DFT results

| crystal | symmetry | system | functional | result |
|---|---|---|---|---|
| CsUAgSe3 | Cmcm | neutral U vacancy, 36-atom cell | hybrid DFT (HSE06) | density of states within about 0.4 eV of the Fermi level 0.099 states/eV per atom; spin polarisation near the Fermi level 32.32 %; net spin moment of the cell 6 μB; largest spin moment on one atom 1.727 μB |
| Sr$_{2}$Pt$_{4}$Ga$_{3}$Sb | #115 | neutral antimony-on-gallium antisite (4-fold site), calculated in a cell of 30 atoms | DFT (PBEsol) | density of states within about 0.4 eV of the Fermi level 0.417 states/eV per atom |
| D03-ordered Fe$_{3}$Al | - | platinum replacing iron (next to 4 Al and 4 Fe), 8.33% Pt substitution | DFT (r2SCAN) | density of states within about 0.4 eV of the Fermi level 0.654 states/eV per atom; spin polarisation near the Fermi level -48.77 %; net spin moment of the cell 27.57 μB; largest spin moment on one atom 2.735 μB |
| Y$_{2}$Pt$_{5}$Cu$_{5}$ | #47 | neutral yttrium-on-platinum antisite (next to 4 Cu, 5 Pt and 3 Y), calculated in a cell of 24 atoms | hybrid DFT (HSE06) | density of states within about 0.4 eV of the Fermi level 0.330 states/eV per atom |
| Nb$_{2}$VSi$_{2}$ | #127 | neutral carbon interstitial, calculated in a cell of 30 atoms | optB88-vdW | density of states within about 0.4 eV of the Fermi level 0.691 states/eV per atom |
| Pd$_{3}$Te$_{8}$ | #148 | neutral palladium-on-tellurium antisite (4-fold site), calculated in a cell of 33 atoms | optPBE-vdW | density of states within about 0.4 eV of the Fermi level 0.556 states/eV per atom |
| TaTi$_{3}$C$_{4}$ | #65 | scandium replacing titanium (site 1 of 2), 1 in every 12 substituted | hybrid DFT (HSE06) | density of states within about 0.4 eV of the Fermi level 0.151 states/eV per atom |
| Nb$_{6}$WZn | #139 | copper replacing zinc, 1 in every 4 substituted | HISS | density of states within about 0.4 eV of the Fermi level 0.804 states/eV per atom |
| Hf$_{4}$Bi$_{2}$SbP | #164 | - | rSCAN | density of states within about 0.4 eV of the Fermi level 0.300 states/eV per atom |
| Ag3Al5 | P2/m | - | DFT (LDA) | density of states within about 0.4 eV of the Fermi level 0.303 states/eV per atom |
| Ni3Sn-type Ti$_{3}$In | - | molybdenum replacing titanium, 1 in every 18 substituted | r2SCAN+SOC | density of states within about 0.4 eV of the Fermi level 1.109 states/eV per atom |
| IrNi$_{2}$ | #139 | - | hybrid DFT (HSE06) | density of states within about 0.4 eV of the Fermi level 0.893 states/eV per atom; shear modulus (Hill average) 109.7 GPa; Young's modulus (Hill average) 289.1 GPa; elastic constant C11 376.4 GPa; elastic constant C12 217.8 GPa; elastic constant C13 234.6 GPa |
| GeSi$_{6}$C | #160 | - | hybrid DFT (HSE06) | density of states within about 0.4 eV of the Fermi level 0.027 states/eV per atom |
| MoVS$_{3}$Te | #187 | - | HSE06+D3(BJ) | density of states within about 0.4 eV of the Fermi level 0.140 states/eV per atom; spin polarisation near the Fermi level 31.40 %; largest spin moment on one atom 1.205 μB |
| CuSbF6 | P-31c | Mg substituting for Cu, 1 in 6 | DFT (r2SCAN) | density of states within about 0.4 eV of the Fermi level 0.140 states/eV per atom |
| V$_{7}$Rh | #229 | iron replacing rhodium, 1 in every 4 substituted | DFT (r2SCAN) | density of states within about 0.4 eV of the Fermi level 1.195 states/eV per atom |
| Hf$_{3}$Co$_{4}$Ge$_{4}$ | #12 | tungsten replacing hafnium (6-fold site), 1 in every 9 substituted | HSEsol | density of states within about 0.4 eV of the Fermi level 0.357 states/eV per atom |
| Ti$_{6}$CuRhPt$_{4}$ | #139 | - | DFT (r2SCAN) | density of states within about 0.4 eV of the Fermi level 0.998 states/eV per atom; shear modulus (Hill average) 70.76 GPa; Young's modulus (Hill average) 189.6 GPa; energy of mixing from Ti3RhPt2 and Ti3CuPt2 in the P4/mmm structure -6.893 meV/atom; Poisson's ratio (Hill average) 0.340; longitudinal speed of sound in a polycrystal 5.050 km/s |
| Zr$_{3}$Pd$_{2}$Zn | #99 | indium replacing palladium (13-fold site), 1 in every 8 substituted | DFT (PBEsol) | density of states within about 0.4 eV of the Fermi level 0.737 states/eV per atom |
| CuO | P42/mmc | Ge substituting for O, 1 in 16 | DFT (PBEsol) | density of states within about 0.4 eV of the Fermi level 0.511 states/eV per atom |
| Ta$_{4}$AuC$_{2}$P | #187 | - | DFT (PBEsol) | density of states within about 0.4 eV of the Fermi level 0.366 states/eV per atom |
| Ag5ZnP | P4/mmm | - | DFT (r2SCAN) | density of states within about 0.4 eV of the Fermi level 0.305 states/eV per atom |
| PtPb$_{2}$ | #140 | silver replacing lead, 1 in every 16 substituted | WC | density of states within about 0.4 eV of the Fermi level 0.490 states/eV per atom |
| Ti2Sn3SSe9 | P1 | neutral S-on-Se antisite (site 8 of 9), 30-atom cell | HSE06+D3(BJ) | density of states within about 0.4 eV of the Fermi level 0.184 states/eV per atom |